Calculated properties

| crystal | symmetry | functional | calculated least direct gap [eV] | calculated band gap with spin-orbit coupling [eV] |
|---|---|---|---|---|
| C9H11CdCl2NO6 | P-1 | DFT-HSE06 | 4.27 | 4.24 |